Simulation summary

formula; system; functional; remark; substitution energy of W for Ti relative to bulk W and bulk Ti [eV]; segregation energy relative to the equivalent site 4.5 Å below the surface (negative if this site is favored) [eV]
one tungsten atom incorporated substitutionally on the titanium sublattice 1.0 Å beneath the C49-TiSi2(021) surface terminated by silicon; axes a < c < b; RPBE on rescaled rev-vdW-DF2 geometries; "the same calculation in rev-vdW-DF2 missed its lab check on pure metals; the real surface would probably be partly covered by its own adatoms"; 1.06; -0.40